According to r²SCAN+rVV10, a neutral Sb-site vacancy in Cs$_2$TiSb$_2$ (No. 72) (periodic cell with 30 atoms) has a net spin magnetisation per cell of 3 μB and a maximum local spin moment of 1.206 μB.
According to r²SCAN+D3(BJ), a neutral H-site vacancy (site 3 of 3) in NaH$_3$O$_2$ (No. 61) (periodic cell with 48 atoms) has a net spin magnetisation per cell of 1 μB.